First-principles data

Compound & System & Functional & Remark & Isotropic ¹³C hyperfine coupling constant [MHz] & ¹³C anisotropic hyperfine parameter b (A∥ = a + 2b) [MHz] \\
\hline
4H-carborundum & vacant Si site, 4H polytype, charge -1, spin 3/2, on the hexagonal site of Si, about C3v symmetry, nucleus: C with 3 Si at 1.83 Å, with the most spin, mean of 4 alike & r²SCAN on HSE06 geometries & in a test radical the isotropic part was over 25% off the all-electron value & 58.0 & 17.9 \\